| Compound | Space group | Theory | Heat of formation [eV per atom] |
|---|---|---|---|
| Al2Ga2C3 | R-3m | HSE06 | 0.17 |
| K3AsSe3 | P213 | r²SCAN+rVV10 | -1.07 |
| Ni2Sc2Si | Immm | PBEsol | -0.75 |
| Ir4SrBa5O18 | C2 | r2SCAN | -1.90 |
| ZnLiKTe2 | I-4m2 | r2SCAN | -1.01 |
| Mo2MgLa4O12 | R-3 | r²SCAN+U | -3.14 |
| Zr4YbSr23O32 | Cmmm | r2SCAN | -3.16 |
| Sc2Fe3Ru | P63/mmc | r2SCAN | -0.26 |
| CdAg4Dy | F-43m | r2SCAN | -0.21 |
| Al2Ca3P4 | C2/c | HSE06 | -1.13 |
| Hf3SiC2 | P63/mmc | r2SCAN | -0.96 |
| AuBi3Se2 | P-3m1 | r²SCAN+rVV10 | -0.20 |
| Ga2Cu2TeSe3 | C2 | HSE06 | -0.57 |
| TiVIr2 | Cmcm | r2SCAN | -0.81 |
| Pd3Bi2S2 | I213 | r2SCAN | -0.39 |
| Ta2HfC2 | R-3m | r2SCAN | -0.86 |